First-principles data

Task: estimate the Boltzmann transport at a constant relaxation time (r²SCAN's bands fitted to HSE06's, with spin-orbit coupling) result for SrAg2GeS4 in I-42m (temperature: 300, bands: hse06, doping: 19).
Answer: Seebeck coefficient at room temperature and an electron concentration of 10¹⁹ cm⁻³ in the constant relaxation time approximation -131 μV/K, transport effective mass at an electron density of 10¹⁹ cm⁻³ and 300 K 0.24 m₀, complexity factor at room temperature under 10¹⁹ cm⁻³ electron doping 1.0, n-type PF_max (300 K, τ = 10 fs) 2.0 μW/(cm K²), doping-optimised n-type power factor along the most favourable axis at room temperature for a 10 fs scattering time 2.3 μW/(cm K²) and n-type power factor anisotropy at room temperature (best-axis peak over worst-axis value at the same doping) 1.7

Q: What does Boltzmann transport at a constant relaxation time (r²SCAN's bands fitted to HSE06's, with spin-orbit coupling) give for α-scandium oxyhydroxide in Pnma (temperature: 300, bands: hse06, doping: 19)?
A: The Seebeck coefficient at room temperature and an electron concentration of 10¹⁹ cm⁻³ in the constant relaxation time approximation is -529 μV/K, the transport effective mass at an electron density of 10¹⁹ cm⁻³ and 300 K is 2.30 m₀, the complexity factor at room temperature under 10¹⁹ cm⁻³ electron doping is 4.4, the n-type PF_max (300 K, τ = 10 fs) is 33.2 μW/(cm K²), the doping-optimised n-type power factor along the most favourable axis at room temperature for a 10 fs scattering time is 52.6 μW/(cm K²) and the n-type power factor anisotropy at room temperature (best-axis peak over worst-axis value at the same doping) is 2.7.

Q: What does Boltzmann transport at a constant relaxation time (r²SCAN's bands fitted to HSE06's, with spin-orbit coupling) give for InSbTe3 in R3m (temperature: 300, bands: hse06, doping: 19)?
A: The Seebeck coefficient at room temperature and an electron concentration of 10¹⁹ cm⁻³ in the constant relaxation time approximation is -267 μV/K, the transport effective mass at an electron density of 10¹⁹ cm⁻³ and 300 K is 0.22 m₀, the complexity factor at room temperature under 10¹⁹ cm⁻³ electron doping is 7.5, the n-type PF_max (300 K, τ = 10 fs) is 18.7 μW/(cm K²), the doping-optimised n-type power factor along the most favourable axis at room temperature for a 10 fs scattering time is 18.9 μW/(cm K²) and the n-type power factor anisotropy at room temperature (best-axis peak over worst-axis value at the same doping) is 1.0.

Q: What does Boltzmann transport at a constant relaxation time (r²SCAN's bands fitted to HSE06's, with spin-orbit coupling) give for Cu2ZnSnS4 in Pmn21 (temperature: 300, bands: hse06, doping: 19)?
A: The Seebeck coefficient at room temperature and an electron concentration of 10¹⁹ cm⁻³ in the constant relaxation time approximation is -114 μV/K, the transport effective mass at an electron density of 10¹⁹ cm⁻³ and 300 K is 0.22 m₀, the complexity factor at room temperature under 10¹⁹ cm⁻³ electron doping is 0.8, the n-type PF_max (300 K, τ = 10 fs) is 1.7 μW/(cm K²), the doping-optimised n-type power factor along the most favourable axis at room temperature for a 10 fs scattering time is 1.9 μW/(cm K²) and the n-type power factor anisotropy at room temperature (best-axis peak over worst-axis value at the same doping) is 1.4.